Computed values

At the r²SCAN+rVV10 level, layered hexagonal Al0.75Sc0.25N (flatness imposed) with an As content of 4.17% on the anion sublattice (no applied stress, one SQS realization with cell contents Al36Sc12N46As2) shows a Q_Bader(Al), mean of 2.50 e, a Q_Bader(Sc), mean of 1.86 e, a Q_Bader(N), mean of -2.36 e and a Q_Bader(As), mean of -2.08 e.
At the r²SCAN+rVV10 level, indium and lanthanum co-doped AlN, hexagonal BN-like polymorph with planarity enforced, 16.7% and 16.7% of cation sites respectively (no applied stress, one SQS realization with cell contents Al32In8La8N48) shows a Q_Bader(Al), mean of 2.49 e, a Q_Bader(In), mean of 1.54 e, a Q_Bader(La), mean of 1.80 e and a Q_Bader(N), mean of -2.21 e.
At the r²SCAN+rVV10 level, (Al, P) co-doped monoclinic HfO2 (P21/c) with 3.12% Al and 3.12% P on the cation sites (no applied stress, one SQS realization with cell contents Hf30AlPO64) shows a Q_Bader(Al), mean of 2.60 e, a Q_Bader(Hf), mean of 2.72 e, a Q_Bader(P), mean of 3.85 e and a Q_Bader(O), mean of -1.38 e.
According to r²SCAN+rVV10, calcium and hafnium co-doped Al0.75Sc0.25N, hexagonal BN-like polymorph with planarity enforced, 8.33% and 8.33% of cation sites respectively (no applied stress, one SQS realization with cell contents Al28Sc12Hf4Ca4N48) has a Q_Bader(Al), mean of 2.50 e, a Q_Bader(Hf), mean of 2.35 e, a Q_Bader(Sc), mean of 1.89 e, a Q_Bader(Ca), mean of 1.40 e and a Q_Bader(N), mean of -2.24 e.
According to r²SCAN+rVV10, layered-hexagonal AlN (constrained flat) with O at a 6.25% anion-site fraction and cation vacancies at a 2.08% cation-site fraction for charge balance (clamped to the wurtzite phase's (0001) plane at -3% biaxial strain, Al47N45O3 cell) has a Q_Bader(Al), mean of 2.53 e, a Q_Bader(N), mean of -2.53 e and a Q_Bader(O), mean of -1.73 e.
At the r²SCAN+rVV10 level, rock salt AlN with Ca on 2.08% of the cation sites and O on 2.08% of the anion sites (stress-free, one quasi-random Al47CaN47O cell) shows a Q_Bader(Al), mean of 2.54 e, a Q_Bader(Ca), mean of 1.37 e, a Q_Bader(N), mean of -2.54 e and a Q_Bader(O), mean of -1.75 e.